r2SCAN gives Zr2TiMoN4 (No. 10) (biaxial ε_∥ = +1.5%, (100) plane) a lattice constant a of 5.292 Å, a lattice constant b of 3.208 Å, a lattice constant c of 5.589 Å, a density of 7.138 g/cm³, a mean distance to the nearest neighbour of 2.201 Å and a shortest distance from Ti to its first shell of neighbours of 2.167 Å.